With HSEsol, we obtain for HfGeSn4N8 (Pm) a computed band gap of 1.68 eV. With PBEsol, we obtain for Ca2HfZrS6 (Pmc21) a formation enthalpy of -1.82 eV atom⁻¹. Calculations on In_{Sn} in Pb2SnSe3 (P-3m1) (site fraction 1/4) with PBE yield a substitution energy E_sub of 0.24 eV. Calculations on Ga_{Pb} in PbNbO3 (Pm-3m) (site fraction 1/8) with PBEsol yield a density of states within about 0.4 eV of the Fermi energy of 0.352 states/eV per atom. With PBE, we obtain for CaZrBi2 (R-3m) a volume per atom of 30.2 A^3/atom. With rSCAN, we obtain for C40 NbSi2 (remark: doubtful: it includes the strain energy of another functional's geometry) a formation enthalpy of -0.53 eV atom⁻¹. Experimentally, NbSi2 (P6222) has a formation enthalpy of -138 kJ/mol, or -0.477 eV/atom (298 K). Calculations on Sr6MgCdIr2O12 (R32) with PBEsol yield a computed band gap of 0.00 eV. With PBE, we obtain for the (0001) surface plane of D019 WCo3 (8.2 Å slab) a nearest-neighbor distance averaged over all atoms of 2.451 angstrom, a slab thickness between the outermost nuclei of 6.120 angstrom and a shortest interatomic distance of 2.443 angstrom. Calculations on the (11-20) surface of Sc2CSe (R3m) (11.4 Å film) with PBE yield a nearest-neighbor distance averaged over all atoms of 2.250 angstrom, a slab thickness between the outermost nuclei of 9.510 angstrom and a shortest interatomic distance of 2.047 angstrom. With LDA, we obtain for the (010) surface plane of brookite TiO2 (Pbca) (13.8 Å slab) a computed band gap of 2.20 eV. As measured, bulk TiO2 (brookite, Pbca) has a band gap of 3.0 eV. With LDA, we obtain for the (110) surface of zinc-blende GaN (F-43m) (11.1 Å film) a computed direct gap E_g,dir of 1.553 eV. In experiments on bulk GaN (zincblende, F-43m), the band gap is 3.3 eV (low temperature). Calculations on the (001) surface plane of Ti3O5 (Cmcm) (14.9 Å slab) with PBEsol yield a vacuum work function of 3.19 eV. With PBEsol, we obtain for C_{i}^× in Ni3PtSi4 (Pm) (32-atom supercell, elemental reference states) a defect formation enthalpy ΔH_f of 2.87 eV. Calculations on a neutral In vacancy (site 1 of 7) in In7AlAs6Sb2 (Pm) (32-atom cell, from the pure elements) with LDA (remark: doubtful: it includes the strain energy of another functional's geometry) yield a defect formation enthalpy ΔH_f of 3.39 eV. With r2SCAN, we obtain for the (100) surface plane of PtNiSi2 (Pmn21) (3.5 Å slab) a density of states within about 0.2 eV of the Fermi energy of 0.634 states/eV per atom. Calculations on the (11-20) surface plane of Ga3P2As (P3m1) (3.9 Å slab) with WC yield a surface energy of 0.63 J/m^2.